Calculations on Pd12Sn3Ta (P4/mmm, No. 123) with DFT-PBEsol yield a N(E) within ~0.4 eV of E_F of 0.290 states/eV per atom.
Calculations on a neutral La vacancy (next to 1 S, 2 Se and 3 Te) in La4Te2SeS (P2/m) (32-atom cell) with HISS yield a N(E) within ~0.4 eV of E_F of 0.352 states/eV per atom.
Calculations on a neutral Ta antisite on the Ti site (Ta_Ti) (next to 4 Ge and 6 Si) in Ge2Si6TaTi3 (C222, No. 21) (48-atom simulation cell) with r²SCAN+D3(BJ)-ATM+SOC yield a N(E) within ~0.4 eV of E_F of 0.260 states/eV per atom.
With DFT-HSE06, we obtain for a Ca substitutional on Ba (Ca_Ba) in BaNiPdZn (R3m, No. 160) (substituted fraction x = 1/8) a N(E) within ~0.4 eV of E_F of 0.359 states/eV per atom.
Calculations on a neutral Ti-on-Zr antisite (site 1 of 3) in Zr5TiN6 (P-3m1) (36-atom cell) with r²SCAN+D3(BJ)-ATM yield a N(E) within ~0.4 eV of E_F of 0.349 states/eV per atom.
With DFT-r2SCAN, we obtain for Cr2InSe4 (I4_1/amd, No. 141) a N(E) within ~0.4 eV of E_F of 0.336 states/eV per atom, a spin polarization near E_F of 74.69 % and a highest spin magnetic moment among all atomic sites of 3.372 Bohr magnetons.
With PBEsol+U, we obtain for HfNiZn11 (P-1) a N(E) within ~0.4 eV of E_F of 0.314 states/eV per atom.
Calculations on a Ta substitutional on Y (Ta_Y) in ThSi2-type yttrium disilicide (substituted fraction x = 1/10) with DFT-r2SCAN yield a N(E) within ~0.4 eV of E_F of 0.416 states/eV per atom.
With DFT-r2SCAN, we obtain for a Bi substitutional on Ta (Bi_Ta) (next to 6 S) in S3SeTaW (P1, No. 1) (substituted fraction x = 1/4) a N(E) within ~0.4 eV of E_F of 0.356 states/eV per atom.
Calculations on a neutral Ni-on-Ir antisite in Ir3NiB3 (R-3) (28-atom cell) with DFT-HSE06 yield a N(E) within ~0.4 eV of E_F of 0.275 states/eV per atom.
With DFT-r2SCAN, we obtain for Sn substituting for V in Ta5VCN5 (P3m1) (1 in 4) a N(E) within ~0.4 eV of E_F of 0.327 states/eV per atom.
Calculations on Fe5Si (P4/mmm) with DFT (LDA) yield a N(E) within ~0.4 eV of E_F of 1.079 states/eV per atom, a spin polarization near E_F of 33.53 % and a highest spin magnetic moment among all atomic sites of 2.203 Bohr magnetons.